formula	symmetry	case	functional	remark	result
the reaction CH3CH2CH2CH3* → CH3CH2CH2CH2* + H* on Rh(211)	-	-	rev-vdW-DF2	not checked against measurements	reaction energy with each species adsorbed separately -0.22 eV
bixbyite In₂O₃	No. 206	interstitial hydrogen diffusion, path: the lowest for long-range travel, charge +1	GGA-PBEsol	not checked against measurements	lowest principal component of the activation elastic dipole tensor, transition state minus the orientation average of the ground state (positive if the crystal expands) -1.2 eV; second-largest eigenvalue of the migration dipole tensor P_sad − ⟨Pgs⟩, ground state averaged over its orientations, positive sign for dilation 1.1 eV; ΔP_max, largest principal elastic dipole of the transition state after subtracting the orientation-averaged ground-state dipole (positive for dilatation of the crystal) 5.0 eV
substitutional rhodium on an tantalum site in a-TaB₂	-	averaged over the different sites	PBEsol on r²SCAN geometries	not checked against measurements; a learned potential made the glass; some hops differ from the host atom's; sites were chosen for an easy hop of the host's atom	binding energy to a neighboring Ta vacancy (positive = attractive) -0.11 eV; relative activation energy for vacancy hopping vs Ta (barrier difference less binding) -1.24 eV
reaction TaCp(CO)4(g) + 3/2 [Al(N(CH3)2)3]2(g) → Al3Ta(s) + CpH(g) + 9 CH3NCH2(g) + 4 CO(g) + 4 H2(g)	-	-	rev-vdW-DF2	this method missed its lab check, putting depositions too far uphill	reaction energy from total electronic energies 18.65 eV; Gibbs free energy of reaction at 200 °C and 1 bar partial pressure of each gas 5.38 eV; Gibbs free energy of reaction at 300 °C and 1 bar partial pressure of each gas 3.00 eV; Gibbs free energy of reaction at 400 °C and 1 bar partial pressure of each gas 0.63 eV
gas-phase ion-pair formation e⁻ + Si(NMe2)4 → Si(NMe2)3⁺ + NMe2⁻ + e⁻	-	-	r²SCAN-D4//ωB97X-D3(BJ)	not checked against measurements	reaction threshold energy from thermochemistry at 0 K 8.42 eV
aqueous cleavage of the Si-H bond of Si(SiH3)(CH3)(OH)-H (a cluster model of silicon with carbon) by HF	-	explicit solvation by 3 further H2O, 1 mol dm⁻³ etchant, by an associative mechanism	ωB97M-V/SMD//B3LYP-D4	this method missed its lab check; in ωB97M-V/SMD it lies below a neighboring minimum, so is no barrier from that side	ΔG(separated reactants → TS1) for Si-F formation with 2 H transfers at 25 °C 67.5 kJ/mol
bare Ru(0001)	-	reaction HfCl4 → HfCl3* + Cl* at a full inhibitor layer of HCOOH (bound by HCOOH → CHO2* + ½ H2; 7.6 per nm²), 1.57 nm² cell	optB88-vdW//r²SCAN+rVV10	not checked against measurements; the inhibitors move aside, over an unknown barrier	energy of the adsorbed products relative to the separated reactants -0.37 eV
NiSi(111) slab with one Mg atom substituted at the Ni site 0.5 Å below its Ni/Si-terminated surface	-	lattice parameters b < a < c	rev-vdW-DF2	this method missed its lab check on pure metals; a host atom moved far off its site	energy to replace one nickel atom with magnesium, using solid magnesium and ferromagnetic solid nickel as reservoirs 0.26 eV; seg. energy (ref. like site at depth 4.0 Å, negative favors this site) -2.18 eV
pair of neutral B and I atoms in vacuum	-	lowest-energy electronic solution found	scalar-relativistic r²SCAN	-	energy of the HOMO with the atoms 0.2 Å apart -2.20 eV; energy of the HOMO with the atoms 0.25 Å apart -3.07 eV; energy of the HOMO with the atoms 0.3 Å apart -2.80 eV; energy of the HOMO with the atoms 0.35 Å apart -1.74 eV; energy of the HOMO with the atoms 0.4 Å apart -2.76 eV; energy of the HOMO with the atoms 0.45 Å apart -2.11 eV
the (113)[1-10] symmetric tilt grain boundary in C11b MoSi2	-	-	GGA-PBEsol	not checked against measurements	work of separation (W_sep) 3.60 J/m^2
a-Si:H supercell of composition H₁₂Si₁₀₈ (hydrogen atomic fraction 10%)	-	reaction Si-H + H2 → Si-H + H2 of one molecule with one Si-H bond, cleaving one typical 1.5 Å bond, attacked Si center with r_Si–H = 1.50 Å and r_Si–Si = 2.33/2.35/2.48 Å, leaving H coordinated by 1 Si	r²SCAN+rVV10	a learned potential made the glass; other bonds change too; some cells of the glass have a lower form	ZPE correction to the TS energy (relative to the gas-phase molecule and the empty glass) 0.04 eV
hydroxylated monoclinic HfO2(-111), with 2.3 terminal OH and 2.3 bridging OH per nm²	-	band of the O-H stretch of hydrogen-bonded OH bonded to two Hf (one mode per cell) at the reacting site after the step O-H* + HfCl4 → O-HfCl3* + HCl, 1.3 nm² cell	GGA-PBEsol	such values missed their lab check in r2SCAN+rVV10; the product may have lower forms	harmonic frequency ω 2561 cm-1
corundum-type Ga₂O₃	-	phosphorus-for-oxygen substitution (PO), charge state -1	GGA-PBEsol	-	d_P–Ga (2 nearest Ga) 2.15 Å; spring constant along the P–Ga axis for each of the 2 nearest Ga atoms 15.4 eV/Å²; interatomic distance r(P–Ga) to the 3rd through 4th closest Ga atoms 2.22 Å; spring constant for stretching between phosphorus and the 3rd to 4th closest gallium atoms 11.8 eV/Å²
*Si₂H₆ + *I → *SiH₃SiH₂ + *HI on Cu(111)	-	-	harmonic transition-state theory on rev-vdW-DF2	this method missed its lab check on barriers; an adsorbate has partly split; close to its periodic image, so may depend on the cell's size; only an estimate, as no saddle converged	200 °C forward rate constant per site at unit coverages, log10(k/s⁻¹) -2.4; 300 °C forward rate constant per site at unit coverages, log10(k/s⁻¹) 0.3; 400 °C forward rate constant per site at unit coverages, log10(k/s⁻¹) 2.2
single Li impurity atom in densified SiO₂ glass	-	EF at midgap	PBEsol on r²SCAN geometries	not checked against measurements; the glass is a bond-switching model	q of the most stable charge state 1 e
a-InGaZnO (In:Ga:Zn = 2:2:1)	-	O atom (bonded to 2 Ga and 1 Zn; 2.65 Å from the defect) at interstitial H (charge -1; as H on metal; nearest metals Zn at 1.7 Å, Ga at 1.7 Å, Ga at 3.1 Å, Ga at 3.4 Å and Zn at 3.5 Å)	r²SCAN	such values missed their lab check; a learned potential made the glass; usually not the lowest form at this charge	¹⁷O C_Q 5.23 MHz; electric-field-gradient (EFG) asymmetry η 0.63